Calculated properties

[HSE06 (partly with r2SCAN force constants) + T-matrix and Boltzmann transport] 4H-SiC, Zr substitutional on C, 4H polytype, quasi-cubic (k) C site, charge +2, Zr relaxed off the site, no free-carrier scattering, 1e20 defects/cm³ (remark: the same calculation in r2SCAN missed its lab check on dopants that give free carriers; from a small supercell, whose images affect the defect strongly): average phonon-defect relaxation rate 1/τ at 2 THz, mass mismatch only = 0.69 ns⁻¹, average phonon-defect relaxation rate 1/τ at 3 THz, mass mismatch only = 4.8 ns⁻¹, average phonon-defect relaxation rate 1/τ at 4 THz, mass mismatch only = 26 ns⁻¹, average phonon-defect relaxation rate 1/τ at 6 THz, mass mismatch only = 340 ns⁻¹, average phonon-defect relaxation rate 1/τ at 8 THz, mass mismatch only = 96 ns⁻¹, average phonon-defect relaxation rate 1/τ at 12 THz, mass mismatch only = 70 ns⁻¹
[transition-state theory on HSE06-D3(BJ)//r2SCAN+rVV10] a-HfO2 (6.7 OH/nm²), reaction [C11H19O2]* + HfCp(NMe2)3 → NMe2* + [C11H19O2]Hf(C5H5)(NMe2)2* (HfCp(NMe2)3 = (cyclopentadienyl)tris(dimethylamido)hafnium) at a full inhibitor layer of 2,2,6,6-tetramethyl-3,5-heptanedione (enol) (bound by Hthd + OH* → C11H19O2* + H2O; 1.7 per nm²), less one molecule per cell,, 1.19 nm² cell, gas at 10 Pa (remark: not checked against measurements; from a constrained structure, not a true saddle; one patch of a glass that a learned potential made; with estimated vibrations): base-10 logarithm of the unimolecular rate constant from the adsorbed state in s⁻¹ at 250 °C = -15.8
[transition-state theory on HSE06-D3(BJ)//r2SCAN+rVV10] amorphous SiO2 with 4.1 OH per nm², reaction O-H* + AlMe3 → O-AlMe2* + CH4 (AlMe3 = trimethylaluminium) at a full inhibitor layer of bis(dimethylamino)dimethylsilane (bound by SiMe2(NMe2)2 + H* → SiC4H12N* + C2H7N; 2.1 per nm²), less one molecule per cell,, 1.45 nm² cell, gas at 10 Pa (remark: not checked against measurements; one patch of a glass that a learned potential made; the reference layer relaxed to a lower form; the slab has a lower form; with estimated vibrations): log10 of the net rate per site in s⁻¹ at 150 °C, for this reaction in the absence of competing ones = 4.0, log10 of the net rate per site in s⁻¹ at 250 °C, for this reaction in the absence of competing ones = 3.5, log10 of the net rate per site in s⁻¹ at 350 °C, for this reaction in the absence of competing ones = 2.9
[DD-r2SCAN] corundum (Al2O3), H interstitial defect adjacent to a N substitutional on O, in its lowest form at each charge (remark: the pair may not be bound; not checked against measurements): algebraically smallest eigenvalue of Pij, the elastic dipole tensor, in the -2 charge state with EF at the valence-band edge (positive if the crystal expands) = -6.5 eV, median eigenvalue of Pij for q = -2 and EF = Ev (positive = lattice expansion) = 26.0 eV, highest principal component of the elastic dipole tensor, P_max (charge state -2, Fermi level at the valence band maximum, positive for expansion of the host) = 29.8 eV
[HSE06 on r2SCAN geometries] a-InGaZnO4 (low density, 4.75 g/cc), Ga atom (bonded to 5 O; 3.87 Å from the defect) at interstitial H (charge +1; as a hydroxyl; nearest metals Zn at 2.5 Å, In at 2.6 Å, Zn at 2.6 Å, In at 2.8 Å and In at 3.0 Å) (remark: such values missed their lab check; a learned potential made the glass): ⁷¹Ga C_Q = 7.3 MHz
[HSE06 on r2SCAN geometries] amorphous indium gallium zinc oxide with an atomic ratio of In:Ga:Zn = 2:3:1, Ga atom (bonded to 4 O; 3.84 Å from the defect) at an O vacancy holding one H (charge -1; as H on metal; the missing O was bonded to 2 In, 1 Ga and 1 Zn; nearest metals In at 1.5 Å, In at 1.8 Å, In at 2.6 Å, In at 2.8 Å and Ga at 3.4 Å) (remark: such values missed their lab check; a learned potential made the glass; metals trap two of the electrons, and in HSE06 such forms are almost never as stable as charge +1): ⁷¹Ga C_Q = 20.0 MHz
[optB88-vdW//rev-vdW-DF2] Si-terminated IrSi(011) slab (axes b < a < c) carrying adsorbed NH3 (remark: the same calculation in rev-vdW-DF2 missed its lab check on binding energies): harmonic ΔG_ads at 200 °C, 10 Pa = -0.05 eV, harmonic ΔG_ads at 300 °C, 10 Pa = 0.17 eV, harmonic ΔG_ads at 400 °C, 10 Pa = 0.39 eV
[r2SCAN meta-GGA] interstitial O in a non-crystalline In-Ga-Zn mixed oxide (In:Ga:Zn = 2:1:2 by moles of metal), charge -1, with O bonded to Ga at 2.03 Å, Zn at 2.06 Å, In at 2.25 Å, In at 2.39 Å (remark: a learned potential made the glass): Bader effective charge of that O = -1.11 e
[HSE06-D3//r2SCAN+rVV10] SiMe3Cl adsorbed on hydroxylated hexagonal La2O3(0001), with 10.0 OH per nm², coverage 0.83 per nm², reacted: split into SiC3H9 (on O) and Cl (on La), 1 Si-Cl bond opened (remark: not checked against measurements; one of several forms of this termination; the surface is metastable, as it has a lower form; other products may be lower): reactive adsorption energy E_ads vs. gas-phase adsorbate (more negative = stronger binding) = -2.69 eV
[B2GP-PLYP-D3(BJ)//ωB97X-D3(BJ)] gas-phase dissociative ionization e⁻ + MoCpCl(CO) → MoCp(CO) + Cl⁺ + 2 e⁻ (remark: not checked against measurements; a ground state's spin is unsure; spin-contaminated): minimum energy thermochemically required for the reaction at 0 K = 17.31 eV
[RPBE ΔSCF on r2SCAN+rVV10 geometries] clean (111) surface of copper, C atom (bonded to H and 2 C; one of 2 alike) of intact adsorbed thiophene, coverage 1.14 per nm² (remark: its lab check passed, but had no case like this): binding energy Eb of the carbon 1s level with respect to the Fermi energy after calibration to one experimental line = 284.61 eV
[LC-ωPBE-D3(BJ)/SMD//B3LYP-D4] the aqueous cleavage of the Zr-N bond of Zr(OH)3-NH2 (a cluster model of the oxidised surface of a nitride of Zr) by H3PO4, 3 further explicit waters, etchant at 1 mol/L, a path on which the metal first binds the new group (remark: this method missed its lab check; the change with temperature is unreliable; the metal has fewer neighbors than in many solids, so may react far more easily than its film; the metal may hold too few waters; ωB97M-V's barriers on metals are below measured ones): decadic logarithm of the Eyring–Polanyi rate per bond in s⁻¹ at 80 °C with etchant at 1 mol dm⁻³ = 5.6, decadic logarithm of the Eyring–Polanyi rate per bond in s⁻¹ at 160 °C with etchant at 1 mol dm⁻³ = 6.8